Calculations on hexagonal ZnCuLa (No. 189) with DFT (r2SCAN) yield a La 5d PDOS at EF (states/eV/La atom) of 1.34, a La 4f PDOS at EF (states/eV/La atom) of 0.18, a Cu 3d PDOS at EF (states/eV/Cu atom) of 0.094 and a Zn 3d PDOS at EF (states/eV/Zn atom) of 0.010.
With DFT (r2SCAN), we obtain for monoclinic WTi (No. 11) a Ti 3d PDOS at EF (states/eV/Ti atom) of 1.44 and a W 5d PDOS at EF (states/eV/W atom) of 0.79.
Calculations on monoclinic PuPa₂S₆ (No. 12) with r²SCAN+rVV10 yield a Pa 6d PDOS at EF (states/eV/Pa atom) of 0.046, a Pa 5f PDOS at EF (states/eV/Pa atom) of 2.81, a Pu 6d PDOS at EF (states/eV/Pu atom) of 0.060, a Pu 5f PDOS at EF (states/eV/Pu atom) of 0.21 and a S 3p PDOS at EF (states/eV/S atom) of 0.017.
With DFT (r2SCAN), we obtain for monoclinic GaIn₃Ba₃ (No. 12) a Ba 5d PDOS at EF (states/eV/Ba atom) of 0.44, an In 5s PDOS at EF (states/eV/In atom) of 0.026, an In 5p PDOS at EF (states/eV/In atom) of 0.52, a Ga 4s PDOS at EF (states/eV/Ga atom) of 0.012 and a Ga 4p PDOS at EF (states/eV/Ga atom) of 0.27.
With DFT (r2SCAN), we obtain for orthorhombic Pt₃Fe (No. 65) a Fe 3d PDOS at EF (states/eV/Fe atom) of 0.83 and a Pt 5d PDOS at EF (states/eV/Pt atom) of 0.54.
With DFT (r2SCAN), we obtain for rhombohedral AlGa₂Ag (No. 160) an Ag 4d PDOS at EF (states/eV/Ag atom) of 0.074, a Ga 4s PDOS at EF (states/eV/Ga atom) of 0.14, a Ga 4p PDOS at EF (states/eV/Ga atom) of 0.28 and an Al 3p PDOS at EF (states/eV/Al atom) of 0.21.
Calculations on monoclinic UK₂Se₃ (No. 12) with r²SCAN+rVV10 yield a U 6d PDOS at EF (states/eV/U atom) of 0.046, a U 5f PDOS at EF (states/eV/U atom) of 0.78 and a Se 4p PDOS at EF (states/eV/Se atom) of 0.037.
Calculations on tetragonal Rh₂CaGeSi (No. 107) with DFT (r2SCAN) yield a Ca 3d PDOS at EF (states/eV/Ca atom) of 0.21, a Rh 4d PDOS at EF (states/eV/Rh atom) of 0.26, a Ge 4s PDOS at EF (states/eV/Ge atom) of 0.030, a Ge 4p PDOS at EF (states/eV/Ge atom) of 0.23 and a Si 3p PDOS at EF (states/eV/Si atom) of 0.18.